ωB97X-D3(BJ) gives gaseous InMe2(NHMe) (name: dimethyl(methylamido)indium) a Hirshfeld charge of the indium atom of 0.60 e, a Hirshfeld charge q(CH3) of each methyl ligand of -0.18 e and a Hirshfeld charge on the methylamido ligand of -0.25 e.
ωB97X-D3(BJ) predicts that gaseous In(EtCp)Me⁺ (singlet, cation of: (ethylcyclopentadienyl)(methyl)indium) has a Hirshfeld charge of the indium atom of 0.71 e, an EtCp ligand charge (Hirshfeld) of 0.25 e and a methyl ligand charge (Hirshfeld) of 0.04 e.
ωB97X-D3(BJ) gives gaseous InMe(NH3)⁺ (doublet, cation of: ammine(methyl)indium) a Hirshfeld charge of the indium atom of 0.67 e, a methyl ligand charge (Hirshfeld) of 0.02 e, a partial charge carried by the NH₃ ligand in the Hirshfeld scheme of 0.31 e, a Hirshfeld spin on In of 0.60, a Hirshfeld spin population on the methyl ligand of 0.35 and a Hirshfeld spin on the ammonia ligand of 0.05.
ωB97X-D3(BJ) gives gaseous In(NH3) (name: ammineindium) a Hirshfeld charge of the indium atom of -0.15 e, a partial charge carried by the NH₃ ligand in the Hirshfeld scheme of 0.15 e, a Hirshfeld spin on In of 0.96 and a Hirshfeld spin on the ammonia ligand of 0.04.
ωB97X-D3(BJ) predicts that gaseous InMe2(SiH3)⁻ (doublet, anion of: dimethyl(silyl)indium) has a Hirshfeld charge of the indium atom of 0.07 e, a Hirshfeld charge q(CH3) of each methyl ligand of -0.34 e, a silyl Hirshfeld charge of -0.39 e, a Hirshfeld spin on In of 0.71, a Hirshfeld spin population on each methyl ligand of 0.08 and a Hirshfeld spin population on the SiH₃ ligand of 0.14.
ωB97X-D3(BJ) predicts that gaseous InH(NH2) (name: amidohydridoindium) has a Hirshfeld charge of the indium atom of 0.37 e, a Hirshfeld partial charge on the terminal hydrogen bound to the central indium of -0.14 e, an amido ligand charge (Hirshfeld) of -0.24 e, a Hirshfeld spin on In of 0.76, a Hirshfeld spin population ρ_spin of the single-atom H substituent on the central In of 0.15 and an amido ligand spin population (Hirshfeld) of 0.08.
ωB97X-D3(BJ) predicts that gaseous InH2(NEtMe)⁻ (doublet, anion of: (ethylmethylamido)dihydridoindium) has a Hirshfeld charge of the indium atom of -0.04 e, a Hirshfeld atomic charge of each terminal H bound to the In centre of -0.22 e, a Hirshfeld group charge of the methylethylamido (NMeEt) ligand of -0.52 e, a Hirshfeld spin on In of 0.74, an unpaired spin population on each terminal H of the central In from Hirshfeld analysis of 0.07 and a Hirshfeld spin population of the ethylmethylamido group of 0.13.
ωB97X-D3(BJ) predicts that gaseous InH3(py)⁺ (doublet, in loosely held pieces, cation of: trihydrido(pyridine)indium) has a Hirshfeld charge of the indium atom of 0.43 e and a Hirshfeld spin on In of 0.74.
ωB97X-D3(BJ) predicts that gaseous InF3(thf) (name: trifluoro(tetrahydrofuran)indium) has a Hirshfeld charge of the indium atom of 0.79 e, a Hirshfeld charge per F atom of -0.36 e and a Hirshfeld charge on the tetrahydrofuran ligand of 0.29 e.
ωB97X-D3(BJ) gives gaseous InMe2(OH2)⁻ (singlet, in loosely held pieces, anion of: aquadimethylindium) a Hirshfeld charge of the indium atom of 0.00 e.
ωB97X-D3(BJ) gives gaseous InH2(OiPr)⁺ (doublet, cation of: dihydrido(isopropoxo)indium) a Hirshfeld charge of the indium atom of 0.74 e, a Hirshfeld atomic charge of each terminal H bound to the In centre of -0.06 e, a Hirshfeld charge of the isopropoxy group of 0.38 e, a Hirshfeld spin on In of 0.01, an unpaired spin population on each terminal H of the central In from Hirshfeld analysis of 0.01 and a Hirshfeld spin population on the isopropoxide ligand of 0.97.
ωB97X-D3(BJ) predicts that gaseous In(NEtMe)2 (name: bis(ethylmethylamido)indium) has a Hirshfeld charge of the indium atom of 0.39 e, a Hirshfeld charge on each ethylmethylamido ligand of -0.20 e, a Hirshfeld spin on In of 0.58 and a Hirshfeld spin population on each ethylmethylamido ligand of 0.21.